Computed values

Crystal & Space group & System & Theory & Ir isomer shift δ (vs. Ir metal) [mm/s] \\
\hline
tetragonal BaIr$_2$Si$_2$ & I4/mmm, tetragonal & 193Ir Mössbauer spectroscopy & r2SCAN & -0.09 \\